DFT results

According to HSE06, oxygen interstitial near the heterointerface of an amorphous ZrO<sub>2</sub> film on amorphous Al<sub>2</sub>O<sub>3</sub> (2.7 Å into amorphous Al<sub>2</sub>O<sub>3</sub> from interface 1, bonded to 1 Al + 1 O at charge +2 and to 2 Al + 1 Zr at charge -2) (remark: one site in one model; not converged with the cell's size; its depth differs with its charge; this method missed its lab check) has a vertical charge transition level above the VBM of amorphous ZrO<sub>2</sub> (charge -1 → -2) of 3.38 eV, an energy gained by relaxing the defect in charge state -2 from the geometry of charge state -1 of 1.70 eV, a vertical charge transition level above the VBM of amorphous ZrO<sub>2</sub> (charge -2 → -1) of 0.23 eV, an energy gained by relaxing the defect in charge state -1 from the geometry of charge state -2 of 1.45 eV and a total mass-weighted displacement, -1/-2 of 3.3 amu^½ Å.